Simulation summary

Calculations on the aqueous cleavage of the Ge-O bond of Ge(GeH3)3-OH (a cluster model of germanium) by HF2⁻ (microsolvated by 3 extra waters, 1 mol/L etchant, associative route) with ωB97M-V/SMD//B3LYP-D4 (remark: this method missed its lab check) yield a free energy of the pre-reaction complex with respect to the isolated reactants at 25 °C of 18.5 kJ mol⁻¹, a free energy of activation from the separated reactants to the first transition state at 25 °C (Ge–F bond formation with 2 hydrogen transfers) of 53.2 kJ mol⁻¹, a relative free energy ΔG of the adduct IM1 at 25 °C (separated reactants taken as zero) of 22.7 kJ mol⁻¹, a ΔG of TS2 vs. separated reactants (H transfer, 25 °C) of 41.0 kJ mol⁻¹, a relative Gibbs energy of the adduct INT2 (25 °C, separated reactants as zero) of 38.7 kJ mol⁻¹ and a G(TS3) − G(separated reactants) at 25 °C for Ge–O bond breaking with 2 H transfers of 55.2 kJ mol⁻¹. With r2SCAN-D4/SMD//B3LYP-D4, we obtain for the aqueous cleavage of the Si-Si bond of Si(OSiH3)(SiH3)2-SiH3 (a cluster model of silicon under its native oxide) by F⁻ (microsolvated by 3 extra waters, 1 mol/L etchant, associative route) (remark: this method missed its lab check) a free energy of the pre-reaction complex with respect to the isolated reactants at 25 °C of 25.4 kJ mol⁻¹, a G(TS1) − G(separated reactants) for Si–F formation at 25 °C of 51.7 kJ mol⁻¹, a relative free energy ΔG of the adduct IM1 at 25 °C (separated reactants taken as zero) of 40.2 kJ mol⁻¹, a second-intermediate free energy referenced to the free reactants (bond broken, entering group bonded to the centre, 25 °C) of 73.0 kJ mol⁻¹, a TS3 Gibbs energy vs. free reactants (2 H transfers, 25 °C) of 84.8 kJ mol⁻¹ and a ΔG_PC relative to isolated reactants (T = 25 °C) of -48.4 kJ mol⁻¹. Calculations on the breaking of the Al-N bond in a cluster model of AlN, Al(OH)2(H2O)-NHAl(OH)2(H2O), on reaction with H2PO4⁻ in the aqueous phase (pathway with the entering group first bound to the metal, at 1 M etchant with 3 more explicit waters) with PBE0-D3(BJ)/SMD//B3LYP-D4 (remark: this method missed its lab check; includes the metal's uptake of water; the metal may hold too few waters; forms with a further bridge, which can be much lower, were left out) yield a free energy of the pre-reaction complex with respect to the isolated reactants at 25 °C of -30.9 kJ mol⁻¹, a G(TS1) − G(separated reactants) for Al–O formation at 25 °C of 0.7 kJ mol⁻¹, an intermediate free energy referenced to the free reactants (bond not yet broken, entering group other than water bonded to the metal, 25 °C) of -43.6 kJ mol⁻¹, a free energy of the second transition state (Al–N bond breaking) relative to the isolated reactants at 25 °C of -0.2 kJ mol⁻¹ and a ΔG_PC relative to isolated reactants (T = 25 °C) of -84.0 kJ mol⁻¹. Calculations on H3PO4-assisted hydrolysis of the Si–N bond in the silicon nitride cluster model Si(NH2)F2-NH2 in aqueous solution (microsolvated by 3 extra waters, 1 mol/L etchant, associative route) with ωB97M-V/SMD//B3LYP-D4 (remark: this method missed its lab check) yield a free energy of the pre-reaction complex with respect to the isolated reactants at 25 °C of 23.8 kJ mol⁻¹, a free energy of TS1 (Si–O formation with H transfer) relative to the isolated reactants at 25 °C of 31.5 kJ mol⁻¹, a relative free energy ΔG of the adduct IM1 at 25 °C (separated reactants taken as zero) of -12.3 kJ mol⁻¹, a ΔG of TS2 vs. separated reactants (H transfer, 25 °C) of -9.2 kJ mol⁻¹, a relative Gibbs energy of the adduct INT2 (25 °C, separated reactants as zero) of -52.3 kJ mol⁻¹ and a ΔG(isolated reactants → TS3) at 25 °C with the Si-O bond forming in TS3 of -33.9 kJ mol⁻¹. With LC-ωPBE-D3(BJ)/SMD//B3LYP-D4, we obtain for the aqueous oxidation of the Si-H bond of Si(OSiH3)2(SiH3)-H (a cluster model of silicon's native oxide) by H2O2 (microsolvated by 3 additional H2O, c(etchant) = 1 mol/L, oxidation in multiple steps) (remark: this method missed its lab check) a free energy of the pre-reaction complex with respect to the isolated reactants at 25 °C of 36.7 kJ mol⁻¹, a G(adduct intermediate) − G(separated reactants) at 25 °C of 80.7 kJ mol⁻¹, a ΔG(25 °C) for separated reactants → TS2 (Si–H and O–O cleavage with H–O formation and H transfer) of 132.3 kJ mol⁻¹ and a ΔG_PC relative to isolated reactants (T = 25 °C) of -434.4 kJ mol⁻¹. Calculations on the aqueous oxidation of the Si-C bond of SiF3-CH3 (a cluster model of a low-k organosilicate) by H2O2 (3 further explicit waters, etchant at 1 mol/L, multistep oxidation) with PBE0-D3(BJ)/SMD//B3LYP-D4 (remark: this method missed its lab check) yield a free energy of the pre-reaction complex with respect to the isolated reactants at 25 °C of 31.3 kJ mol⁻¹, a G(adduct intermediate) − G(separated reactants) at 25 °C of 52.4 kJ mol⁻¹, a Gibbs energy of the second transition state relative to the separated reactants (C-O forms, Si-C breaks and O-O breaks, 25 °C) of 122.5 kJ/mol and a ΔG_PC relative to isolated reactants (T = 25 °C) of -306.3 kJ mol⁻¹. With PBE0-D3(BJ)/SMD//B3LYP-D4, we obtain for the aqueous cleavage of the Sn-O bond of Sn(OH)3-OZn(OH)(H2O)2 (a cluster model of an oxide of In, Ga, Zn or Sn, such as IGZO or ITO) by water (hydrolyzed in pure water, 3 more waters included explicitly) (remark: this method missed its lab check; includes the metal's uptake of water; the metal may hold too few waters; forms with a further bridge, which can be much lower, were left out) a free energy of the pre-reaction complex with respect to the isolated reactants at 25 °C of -92.0 kJ mol⁻¹, an activation free energy ΔG‡ for breaking the Sn-O bond at 25 °C (referenced to infinitely separated reactants) of -49.9 kJ mol⁻¹ and a ΔG_PC relative to isolated reactants (T = 25 °C) of -61.8 kJ mol⁻¹. With LC-ωPBE-D3(BJ)/SMD//B3LYP-D4, we obtain for aqueous Si–H oxidation of Si(OH)3-H with HO2⁻ as the oxidizing agent (microsolvated by 3 additional H2O, c(etchant) = 1 mol/L, oxidation in multiple steps) (remark: this method missed its lab check) a free energy of the pre-reaction complex with respect to the isolated reactants at 25 °C of -6.9 kJ mol⁻¹, a G(TS1) − G(separated reactants) for Si–O formation at 25 °C of 20.6 kJ mol⁻¹, a G(adduct intermediate) − G(separated reactants) at 25 °C of 9.1 kJ mol⁻¹, a ΔG(25 °C) for separated reactants → TS2 (Si–H and O–O cleavage with H–O formation and H transfer) of 78.6 kJ mol⁻¹ and a ΔG_PC relative to isolated reactants (T = 25 °C) of -449.0 kJ mol⁻¹. Calculations on aqueous-phase silicon–oxygen bond scission by F⁻ in silicon oxynitride modeled as the Si(NH2)3-OSiH3 cluster (microsolvated by 3 extra waters, 1 mol/L etchant, associative route) with PBE0-D3(BJ)/SMD//B3LYP-D4 (remark: this method missed its lab check) yield a free energy of the pre-reaction complex with respect to the isolated reactants at 25 °C of 28.6 kJ mol⁻¹, a G(TS1) − G(separated reactants) for Si–F formation at 25 °C of 56.0 kJ mol⁻¹, a G(adduct intermediate) − G(separated reactants) at 25 °C of 28.1 kJ mol⁻¹, a free energy of the second transition state (Si–O bond breaking) relative to the isolated reactants at 25 °C of 69.2 kJ mol⁻¹ and a ΔG_PC relative to isolated reactants (T = 25 °C) of 8.5 kJ mol⁻¹. With ωB97M-V/SMD//B3LYP-D4, we obtain for the aqueous cleavage of the Si-O bond of Si(OSiH3)(OH)F-OSiH3 (a cluster model of SiO2) by HF2⁻ (3 further explicit waters, etchant at 1 mol/L, associative path) (remark: this method missed its lab check) a free energy of the pre-reaction complex with respect to the isolated reactants at 25 °C of 17.3 kJ mol⁻¹, a free energy of activation from the separated reactants to the first transition state at 25 °C (Si–F bond formation with 2 hydrogen transfers) of 34.4 kJ mol⁻¹, a G(adduct intermediate) − G(separated reactants) at 25 °C of 8.2 kJ mol⁻¹, a Gibbs free energy of TS2 (Si–O bond cleavage with H transfer) relative to the separated reactants at 25 °C of 42.1 kJ mol⁻¹ and a ΔG_PC relative to isolated reactants (T = 25 °C) of -3.6 kJ mol⁻¹. Calculations on the aqueous cleavage of the Si-O bond of SiF3-OAs(OH)2 (a cluster model of arsenic-doped oxide) by water (3 further explicit waters, in pure water, associative path) with ωB97M-V/C-PCM//B3LYP-D4 (remark: this method missed its lab check) yield a free energy of the pre-reaction complex with respect to the isolated reactants at 25 °C of 14.4 kJ mol⁻¹, a G(TS1) − G(separated reactants) for Si–O formation at 25 °C of 22.1 kJ mol⁻¹, a relative free energy ΔG of the adduct IM1 at 25 °C (separated reactants taken as zero) of 7.7 kJ mol⁻¹, a relative Gibbs energy of the adduct INT2 (25 °C, separated reactants as zero) of 12.7 kJ mol⁻¹, a relative free energy ΔG of the adduct INT3 at 25 °C with the separated reactants as reference of 28.8 kJ mol⁻¹ and a ΔG‡ of TS4 (Si–O bond scission) measured from the separated reactants at 25 °C of 27.2 kJ mol⁻¹. With LC-ωPBE-D3(BJ)/SMD//B3LYP-D4, we obtain for the aqueous reaction of the HF2⁻ anion with Zn(OH)(H2O)2-OIn(OH)2(H2O) (a model cluster for oxides of In, Ga, Zn or Sn, including IGZO and ITO) that breaks the Zn-O bond (pathway with the entering group first bound to the metal, at 1 M etchant with 3 more explicit waters) (remark: this method missed its lab check; includes the metal's uptake of water; the metal may hold too few waters; forms with a further bridge, which can be much lower, were left out) a free energy of the pre-reaction complex with respect to the isolated reactants at 25 °C of -15.1 kJ mol⁻¹, a G(TS1) − G(separated reactants) for Zn–F formation at 25 °C of 14.2 kJ mol⁻¹, a G(first intermediate) − G(separated reactants) at 25 °C (intermediate with the bond intact and a new non-water group on the metal) of -30.1 kJ mol⁻¹, a ΔG‡(TS2) with respect to the separated reactants for Zn–F bond formation at 25 °C of -13.0 kJ mol⁻¹, a G(INT2) − G(separated reactants) at 25 °C (bond intact, new non-aqua ligand on the metal) of -23.6 kJ mol⁻¹ and a Gibbs energy ΔG of the Zn–O bond-breaking transition state TS3 at 25 °C referenced to infinitely separated reactants of 8.9 kJ mol⁻¹. Calculations on the aqueous cleavage of the Si-N bond of Si(NHSiH3)2(NH2)-NH2 (a cluster model of silicon nitride) by HF2⁻ (3 further explicit waters, etchant at 1 mol/L, associative path) with ωB97M-V/C-PCM//B3LYP-D4 (remark: this method missed its lab check) yield a free energy of the pre-reaction complex with respect to the isolated reactants at 25 °C of 36.4 kJ mol⁻¹, a G(TS1) − G(separated reactants) for Si–F formation at 25 °C of 52.3 kJ mol⁻¹, a relative free energy ΔG of the adduct IM1 at 25 °C (separated reactants taken as zero) of -8.8 kJ mol⁻¹, a relative Gibbs energy of the adduct INT2 (25 °C, separated reactants as zero) of -11.4 kJ mol⁻¹, a free energy of the second transition state (Si–N bond breaking) relative to the isolated reactants at 25 °C of 2.1 kJ mol⁻¹ and a ΔG_PC relative to isolated reactants (T = 25 °C) of -49.1 kJ mol⁻¹. With ωB97M-V/SMD//B3LYP-D4, we obtain for Si-N bond breaking by HF(aq) together with H3O⁺(aq) in a cluster model of polysilazane or H-rich silicon nitride (SiH(NH2)2-NHSiH3) (1 M pre-complexed etchant, +3 explicit H2O, associative route) (remark: this method missed its lab check) a free energy of the pre-reaction complex with respect to the isolated reactants at 25 °C of -26.3 kJ mol⁻¹, a free energy of activation from the separated reactants to the first transition state at 25 °C (Si–F bond formation with 4 hydrogen transfers) of -19.7 kJ mol⁻¹, a relative free energy ΔG of the adduct IM1 at 25 °C (separated reactants taken as zero) of -107.4 kJ mol⁻¹, a ΔG‡(TS2) with respect to the separated reactants for Si–O bond formation at 25 °C of -91.9 kJ mol⁻¹, a relative Gibbs energy of the adduct INT2 (25 °C, separated reactants as zero) of -103.4 kJ mol⁻¹ and a TS3 Gibbs energy vs. free reactants (3 H transfers, 25 °C) of -81.3 kJ mol⁻¹. With DLPNO-CCSD(T)/CBS//B3LYP-D4 plus ωB97M-V/SMD solvation, we obtain for the aqueous reaction of HF with the Si model cluster SiH3-SiH3 that cleaves its Si–Si bond (microsolvated by 3 extra waters, 1 mol/L etchant, associative route) (remark: this method missed its lab check) a free energy of the pre-reaction complex with respect to the isolated reactants at 25 °C of 30.6 kJ mol⁻¹, a G(adduct intermediate) − G(separated reactants) at 25 °C of 100.0 kJ mol⁻¹, a relative Gibbs energy of TS2 at 25 °C (Si-Si bond cleavage and 2 H transfers, separated reactants = 0) of 124.0 kJ mol⁻¹ and a ΔG_PC relative to isolated reactants (T = 25 °C) of -58.0 kJ mol⁻¹. Calculations on acid hydrolysis of the In–O bond in the In2O3 cluster model In(OH)F(H2O)-OIn(OH)2(H2O) by aqueous H3O⁺ (microsolvated by 3 additional H2O, c(etchant) = 1 mol/L, bond hydrolysis) with LC-ωPBE-D3(BJ)/SMD//B3LYP-D4 (remark: this method missed its lab check; includes the metal's uptake of water; the metal may hold too few waters; forms with a further bridge, which can be much lower, were left out) yield a free energy of the pre-reaction complex with respect to the isolated reactants at 25 °C of -74.7 kJ mol⁻¹, an activation free energy ΔG‡ for breaking the In-O bond at 25 °C (referenced to infinitely separated reactants) of -20.7 kJ mol⁻¹ and a ΔG_PC relative to isolated reactants (T = 25 °C) of -42.3 kJ mol⁻¹. Calculations on the hydrolytic scission of the Si–Si bond of the silicon model cluster Si(SiH3)(OH)2-SiH3 in water with assistance from ethylenediamine (EDA) (microsolvated by 3 extra waters, 1 mol/L etchant, associative route) with LC-ωPBE-D3(BJ)/SMD//B3LYP-D4 (remark: this method missed its lab check) yield a free energy of the pre-reaction complex with respect to the isolated reactants at 25 °C of -3.1 kJ mol⁻¹, a free energy of activation from the separated reactants to the first transition state at 25 °C (Si–O bond formation with 2 hydrogen transfers) of 54.4 kJ mol⁻¹, a relative free energy ΔG of the adduct IM1 at 25 °C (separated reactants taken as zero) of 34.4 kJ mol⁻¹, a ΔG(TS2, Si–Si cleavage) vs. separated reactants at 25 °C of 43.8 kJ mol⁻¹, a second-intermediate free energy referenced to the free reactants (bond broken, entering group bonded to the centre, 25 °C) of 12.6 kJ mol⁻¹ and a G_rel of the 3rd TS (H transfer, T = 25 °C, zero at separated reactants) of 12.6 kJ mol⁻¹. With PBE0-D3(BJ)/SMD//B3LYP-D4, we obtain for the aqueous-phase reaction of the [BF3-F]⁻ anion with water to break the B-F bond (direct mechanism in pure water, no adduct, 3 extra explicit H2O) (remark: this method missed its lab check) a free energy of the pre-reaction complex with respect to the isolated reactants at 25 °C of 19.1 kJ mol⁻¹, a Gibbs free energy of the transition state (B–O formation, B–F cleavage) relative to the separated reactants at 25 °C of 141.5 kJ mol⁻¹ and a ΔG_PC relative to isolated reactants (T = 25 °C) of 36.6 kJ mol⁻¹. With DLPNO-CCSD(T)/CBS//B3LYP-D4 plus ωB97M-V/SMD solvation, we obtain for the aqueous cleavage of the Ge-O bond of GeH3-OH by H2O2 (keeping its O-O bond) (microsolvated by 3 extra waters, 1 mol/L etchant, associative route) (remark: this method missed its lab check) a free energy of the pre-reaction complex with respect to the isolated reactants at 25 °C of 23.8 kJ mol⁻¹, a free energy of activation from the separated reactants to the first transition state at 25 °C (Ge–O bond formation with 4 hydrogen transfers) of 110.8 kJ mol⁻¹, a G(adduct intermediate) − G(separated reactants) at 25 °C of 35.0 kJ mol⁻¹ and a ΔG_PC relative to isolated reactants (T = 25 °C) of 25.9 kJ mol⁻¹. Calculations on the aqueous cleavage of the Sn-O bond of Sn(OH)3-OSi(OH)3 (a cluster model of a silicate of Sn) by H3PO4 (3 further explicit waters, etchant at 1 mol/L, a path on which the metal first binds the new group) with r2SCAN-D4/SMD//B3LYP-D4 (remark: this method missed its lab check; includes the metal's uptake of water; the metal may hold too few waters; forms with a further bridge, which can be much lower, were left out) yield a free energy of the pre-reaction complex with respect to the isolated reactants at 25 °C of -36.0 kJ mol⁻¹, a G(TS1) − G(separated reactants) for Sn–O formation at 25 °C of -15.9 kJ mol⁻¹, a G(first intermediate) − G(separated reactants) at 25 °C (intermediate with the bond intact and a new non-water group on the metal) of -81.3 kJ mol⁻¹, a Gibbs free energy change from the isolated reactants to the second transition state (involving 2 H transfers) at 25 °C of -60.1 kJ mol⁻¹, a G(INT2) − G(separated reactants) at 25 °C (bond intact, new non-aqua ligand on the metal) of -59.0 kJ mol⁻¹ and a ΔG_PC relative to isolated reactants (T = 25 °C) of -63.7 kJ mol⁻¹. With r2SCAN-D4/SMD//B3LYP-D4, we obtain for the aqueous cleavage of the Si-N bond of Si(OH)3-NH2 (a cluster model of silicon nitride) by H3PO4 (2 further explicit waters, etchant at 1 mol/L, associative path) (remark: this method missed its lab check) a free energy of the pre-reaction complex with respect to the isolated reactants at 25 °C of -25.5 kJ mol⁻¹, a G(TS1) − G(separated reactants) for Si–O formation at 25 °C of -13.0 kJ mol⁻¹, a G(adduct intermediate) − G(separated reactants) at 25 °C of -42.4 kJ mol⁻¹, a free energy of the second transition state (Si–N bond breaking) relative to the isolated reactants at 25 °C of -15.3 kJ mol⁻¹ and a ΔG_PC relative to isolated reactants (T = 25 °C) of -80.4 kJ mol⁻¹. Calculations on the aqueous cleavage of the Si-O bond of SiH3-OSiH3 (a cluster model of hydrogen silsesquioxane) by water (3 further explicit waters, in pure water, associative path) with r2SCAN-D4/SMD//B3LYP-D4 (remark: this method missed its lab check) yield a free energy of the pre-reaction complex with respect to the isolated reactants at 25 °C of 23.4 kJ mol⁻¹, a G(adduct intermediate) − G(separated reactants) at 25 °C of 73.2 kJ mol⁻¹ and a ΔG_PC relative to isolated reactants (T = 25 °C) of 23.8 kJ mol⁻¹. With ωB97M-V/SMD//B3LYP-D4, we obtain for the aqueous cleavage of the Ga-O bond of Ga(OH)2(H2O)-OZn(OH)(H2O)2 (a cluster model of an oxide of In, Ga, Zn or Sn, such as IGZO or ITO) by HF with H3O⁺ (via initial addition of the incoming ligand to the metal, 1 M etchant as a preformed complex, 3 added explicit waters) (remark: this method missed its lab check; includes the metal's uptake of water; the metal may hold too few waters; forms with a further bridge, which can be much lower, were left out) a free energy of the pre-reaction complex with respect to the isolated reactants at 25 °C of -75.1 kJ mol⁻¹, a G(TS1) − G(separated reactants) for Ga–F formation at 25 °C of -44.2 kJ mol⁻¹, an intermediate free energy referenced to the free reactants (bond not yet broken, entering group other than water bonded to the metal, 25 °C) of -105.1 kJ mol⁻¹, a Gibbs free energy of TS2 (Ga–O bond cleavage with H transfer) relative to the separated reactants at 25 °C of -36.5 kJ mol⁻¹ and a ΔG_PC relative to isolated reactants (T = 25 °C) of -86.0 kJ mol⁻¹. With LC-ωPBE-D3(BJ)/SMD//B3LYP-D4, we obtain for Si-Si scission by H2F3⁻(aq) (Si model cluster: SiH2(SiH3)-SiH3) (microsolvated by 3 extra waters, 1 mol/L etchant, associative route) (remark: this method missed its lab check) a free energy of the pre-reaction complex with respect to the isolated reactants at 25 °C of 29.6 kJ mol⁻¹, a free energy of activation from the separated reactants to the first transition state at 25 °C (Si–F bond formation with 2 hydrogen transfers) of 77.3 kJ mol⁻¹, a G(adduct intermediate) − G(separated reactants) at 25 °C of 74.5 kJ mol⁻¹, a relative Gibbs energy of TS2 at 25 °C (Si-Si bond cleavage and 2 H transfers, separated reactants = 0) of 115.8 kJ mol⁻¹ and a ΔG_PC relative to isolated reactants (T = 25 °C) of -41.6 kJ mol⁻¹. With r2SCAN-D4/SMD//B3LYP-D4, we obtain for the aqueous oxidation of the Si-Si bond of Si(OH)3-SiH3 (a cluster model of silicon) by H2O2 with F⁻ (+3 explicit H2O, [preassociated etchant] = 1 M, stepwise oxidation) (remark: this method missed its lab check) a free energy of the pre-reaction complex with respect to the isolated reactants at 25 °C of -3.2 kJ mol⁻¹, a free energy of activation from the separated reactants to the first transition state at 25 °C (Si–O bond formation with 2 hydrogen transfers) of 45.0 kJ mol⁻¹, a G(adduct intermediate) − G(separated reactants) at 25 °C of 39.9 kJ mol⁻¹, a Gibbs free energy of TS2 (Si–O formation, Si–Si and O–O cleavage, H transfer) relative to the separated reactants at 25 °C of 38.4 kJ mol⁻¹ and a ΔG_PC relative to isolated reactants (T = 25 °C) of -541.4 kJ mol⁻¹. Calculations on the aqueous cleavage of the Si-H bond of Si(SiH3)(NH2)(OH)-H (a cluster model of silicon with nitrogen) by F⁻ (microsolvated by 3 extra waters, 1 mol/L etchant, associative route) with DLPNO-CCSD(T)/CBS//B3LYP-D4 plus ωB97M-V/SMD solvation (remark: this method missed its lab check) yield a free energy of the pre-reaction complex with respect to the isolated reactants at 25 °C of 30.1 kJ mol⁻¹, a G(TS1) − G(separated reactants) for Si–F formation at 25 °C of 76.1 kJ mol⁻¹, a relative free energy ΔG of the adduct IM1 at 25 °C (separated reactants taken as zero) of 37.3 kJ mol⁻¹, a ΔG of TS2 vs. separated reactants (H transfer, 25 °C) of 68.6 kJ mol⁻¹, a relative Gibbs energy of the adduct INT2 (25 °C, separated reactants as zero) of 36.9 kJ mol⁻¹ and a ΔG(isolated reactants → TS3) at 25 °C with the Si-O bond forming in TS3 of 74.1 kJ mol⁻¹. With PBE0-D3(BJ)/SMD//B3LYP-D4, we obtain for Si-C cleavage by HF(aq) in Si(OH)3-CH2CH2SiH3 (cluster model for SiC or SiCO) (microsolvated by 3 extra waters, 1 mol/L etchant, associative route) (remark: this method missed its lab check) a free energy of the pre-reaction complex with respect to the isolated reactants at 25 °C of 14.8 kJ mol⁻¹, a free energy of TS1 (Si–F formation with H transfer) relative to the isolated reactants at 25 °C of 74.3 kJ mol⁻¹, a G(adduct intermediate) − G(separated reactants) at 25 °C of 68.3 kJ mol⁻¹, a Gibbs energy at 25 °C of the second activated complex (Si–C bond scission and 2 hydrogen transfers) taking the separated reactants as zero of 162.9 kJ mol⁻¹ and a ΔG_PC relative to isolated reactants (T = 25 °C) of -92.7 kJ mol⁻¹. With ωB97M-V/SMD//B3LYP-D4, we obtain for the aqueous cleavage of the Sn-O bond of Sn(CH3)(OH)2-OSn(OH)2CH3 (a cluster model of a tin-oxo resist) by HF (3 further explicit waters, etchant at 1 mol/L, a path on which the metal first binds the new group) (remark: this method missed its lab check; includes the metal's uptake of water; the metal may hold too few waters; forms with a further bridge, which can be much lower, were left out) a free energy of the pre-reaction complex with respect to the isolated reactants at 25 °C of -4.4 kJ mol⁻¹, a G(TS1) − G(separated reactants) for Sn–F formation at 25 °C of -4.3 kJ mol⁻¹, a G(first intermediate) − G(separated reactants) at 25 °C (intermediate with the bond intact and a new non-water group on the metal) of -42.3 kJ mol⁻¹, a Gibbs free energy change from the isolated reactants to the second transition state (involving 2 H transfers) at 25 °C of 4.6 kJ mol⁻¹, a G(INT2) − G(separated reactants) at 25 °C (bond intact, new non-aqua ligand on the metal) of -46.8 kJ mol⁻¹ and a TS3 Gibbs energy vs. free reactants (3 H transfers, 25 °C) of -2.2 kJ mol⁻¹. Calculations on the aqueous oxidation of the Si-Si bond of SiF-Si under the dimer of a nine-atom cage cut from Si(100) and capped with H (a cluster model of silicon) by H2O2 (microsolvated by 3 additional H2O, c(etchant) = 1 mol/L, oxidation in multiple steps) with LC-ωPBE-D3(BJ)/SMD//B3LYP-D4 (remark: this method missed its lab check) yield a free energy of the pre-reaction complex with respect to the isolated reactants at 25 °C of 31.0 kJ mol⁻¹, a free energy of TS1 (Si–O formation with H transfer) relative to the isolated reactants at 25 °C of 80.4 kJ mol⁻¹, a G(adduct intermediate) − G(separated reactants) at 25 °C of 75.0 kJ mol⁻¹, a ΔG‡ of TS2 measured from the separated reactants at 25 °C (Si–O formation with Si–Si and O–O scission and 2 H transfers) of 103.1 kJ mol⁻¹ and a ΔG_PC relative to isolated reactants (T = 25 °C) of -476.8 kJ mol⁻¹. Calculations on Si-Si bond breaking by HF in the presence of H3O⁺ in water for silicon modeled as a SiH(SiH3)2-SiH3 cluster (1 M pre-complexed etchant, +3 explicit H2O, associative route) with ωB97M-V/SMD//B3LYP-D4 (remark: this method missed its lab check) yield a free energy of the pre-reaction complex with respect to the isolated reactants at 25 °C of 32.0 kJ mol⁻¹, a free energy of activation from the separated reactants to the first transition state at 25 °C (Si–F bond formation with 4 hydrogen transfers) of 138.9 kJ mol⁻¹, a G(adduct intermediate) − G(separated reactants) at 25 °C of 135.7 kJ mol⁻¹, a ΔG(separated reactants → TS2) at 25 °C (H transfer with Si–Si bond breaking) of 145.8 kJ mol⁻¹ and a ΔG_PC relative to isolated reactants (T = 25 °C) of -33.7 kJ mol⁻¹. Calculations on the aqueous cleavage of the Ge-Si bond of GeH2(SiH3)-SiH3 (a cluster model of SiGe) by two HF (3 further explicit waters, etchant at 1 mol/L, its parts already together, direct path with no adduct) with PBE0-D3(BJ)/SMD//B3LYP-D4 (remark: this method missed its lab check) yield a free energy of the pre-reaction complex with respect to the isolated reactants at 25 °C of 29.5 kJ mol⁻¹, a Gibbs energy of activation Δ‡G with respect to the separate reactants (Ge-F forms as Ge-Si breaks, transfer of 4 H, T = 25 °C) of 181.7 kJ mol⁻¹ and a ΔG_PC relative to isolated reactants (T = 25 °C) of 40.7 kJ mol⁻¹. With DLPNO-CCSD(T)/CBS//B3LYP-D4 plus ωB97M-V/SMD solvation, we obtain for H3PO4 attack on Si(OH)3-OH in water with cleavage of the Si-O bond (microsolvated by 3 extra waters, 1 mol/L etchant, associative route) (remark: this method missed its lab check) a free energy of the pre-reaction complex with respect to the isolated reactants at 25 °C of 18.9 kJ mol⁻¹, a G(TS1) − G(separated reactants) for Si–O formation at 25 °C of 61.0 kJ mol⁻¹, a relative free energy ΔG of the adduct IM1 at 25 °C (separated reactants taken as zero) of 59.0 kJ mol⁻¹, a ΔG of TS2 vs. separated reactants (H transfer, 25 °C) of 68.3 kJ mol⁻¹, a relative Gibbs energy of the adduct INT2 (25 °C, separated reactants as zero) of 46.0 kJ mol⁻¹ and a Gibbs energy ΔG of the Si–O bond-breaking transition state TS3 at 25 °C referenced to infinitely separated reactants of 49.3 kJ mol⁻¹.